Simulation summary

compound & space group & case & theory & DOS near EF (about ±0.2 eV) [states/eV per atom] \\
\hline
HfZr2MoC4(11-20) surface & R3m & 6.5 Å thick & N12 & 0.392 \\